Simulation summary

Cd₂Hg₂SeTe₃ (P3m1) by DFT-LDA -> K0 47 GPa
NaMgSb (F4̄3m) by DFT-LDA -> K0 37 GPa